Calculated properties

With PET-OMAD-S (machine-learned potential), we obtain for orthorhombic Na4Au2SbAs in Amm2 (-1.5% biaxial strain in the (100) plane) an energy relative to the unstrained cell of 1.981 meV/atom and a mean in-plane stress, positive in tension of -0.908 GPa.

Calculations on 2H-CuGaO2 in P6_3/mmc (+2% biaxial strain in the (0001) plane, other dimensions held) with PET-MAD-S 1.6 (machine-learned potential) yield an energy relative to the unstrained cell of 8.866 meV/atom and a mean in-plane stress, positive in tension of 6.232 GPa.